DFT results

With ωB97M-V//PBE0-D3(BJ), we obtain for the gas-phase reaction Ta(tBu)F4 → TaHF4 + Me2C=CH2 (remark: not checked against measurements) a molar enthalpy of reaction, Δ_rH_m, at 298 K of 114.9 kJ/mol, a Gibbs free energy of reaction at 298 K and 1 bar of 65 kJ/mol, a Gibbs free energy of reaction at 500 K and 1 bar of 30 kJ/mol and a Gibbs free energy of reaction at 700 K and 1 bar of -5 kJ/mol.